BiIn$_{2}$YTe$_{4}$ in P2/m; r2SCAN; density: 6.284 g/cm³; mean distance to the nearest neighbour: 3.184 Å; lattice constant a: 7.816 Å; lattice constant b: 4.478 Å; lattice constant c: 8.251 Å; β of the conventional cell: 108.2 °
Mo$_{4}$Nb$_{2}$W in R3m; r2SCAN; density: 10.66 g/cm³; mean distance to the nearest neighbour: 2.696 Å; lattice constant a: 3.046 Å; lattice constant c: 43.81 Å; mean distance from the W site to its 12 nearest neighbours: 2.891 Å
Ge$_{3}$SiC$_{2}$ in Imm2; GFN1-xTB (tight binding); volume: 16 Å³ per atom
MoWNb$_{2}$O$_{8}$ in Cmmm; PBEsol (remark: doubtful); formation energy: -2.3 eV per atom
FePS in P21/c; r2SCAN; volume: 13 Å³ per atom
LiYBaSSe$_{2}$ in Cmcm; PBEsol; electron effective mass: 0.43 electron masses
Ag$_{2}$ScNaCl$_{6}$ in R3, at 1.5 GPa; HSE06+BSE; binding energy of the lowest direct exciton: 1.192 eV; energy of the lowest bright exciton: 3.395 eV; refractive index at 589 nm with excitons: 1.984
In$_{2}$Pb$_{3}$O$_{5}$Se in P4/mmm; SevenNet-0 (machine-learned potential) (remark: doubtful: the cell is unstable against strain in DFT); elastic constant C11: 116.3 GPa; elastic constant C12: 114.3 GPa; elastic constant C13: 67.13 GPa; elastic constant C33: 80.24 GPa; elastic constant C44: -12.46 GPa